Computed values

crystal  symmetry  case  method  result
tetragonal Yb2HfZrSb2 (ytterbium hafnium zirconium antimonide)  P-4m2, No. 115  -  r2SCAN+rVV10  total magnetic moment per atom 0.0 μB per atom
monoclinic SrCa3O4 (strontium calcium oxide)  C2/m, No. 12  -  r2SCAN meta-GGA  total magnetic moment per atom 0.0 μB per atom
CsSr4Ge5  Cmcm  (010) surface  GGA-PBE  surface energy 0.0 J m-2
orthorhombic CuBa2O2At  Pmmn, No. 59  -  r2SCAN+rVV10  atomic volume 30 Å3/atom
triclinic LiSbClF5  P1, No. 1  (101) surface plane, against: InP  HSE06, with the vacuum from r2SCAN+rVV10  ionisation energy calculated with HSE06 10.19 eV; EA (HSE06) 4.93 eV
rhombohedral Ca3Pt2 intermetallic  R-3, No. 148  -  r2SCAN meta-GGA  total magnetic moment per atom 0.0 μB per atom
rhombohedral Ti2CF2  R-3m, No. 166  -  rev-vdW-DF2  crystallographic density Dx 4.23 g cm⁻³; decomposition energy (negative if stable) -50 meV per atom; DOS at EF 0.42 per eV per atom
F|Si2Ge1|H at +1% strain with 20×10¹² holes per cm²  -  -  Ours   (LDA, charged gate)  Stark shift of Eg -63 meV
trigonal K2ThP2 (potassium thorium phosphide)  P-3m1, No. 164  (0001) surface plane  r2SCAN+rVV10  surface energy 0.1 J m-2
V6C2N  P-31m  (10-11) surface  r2SCAN meta-GGA  work function 3.2 eV
Al2O3: α-Al2O3 with 1 Cl and 1 N added, and 3 O removed, structure 1a2d5a  -  -  r2SCAN meta-GGA  total energy change from the initial state -0.17 eV
GaSb, doped with 10^19.88 cm⁻³ Si, grown at 700 °C with anion share 0.9  -  -  VASP (PBEsol with hybrid band edges)  log10 p (cm^-3) 19.56; log10 of the compensating charge concentration in cm⁻³ 19.29; dopant chemical potential relative to saturation 0.0656 eV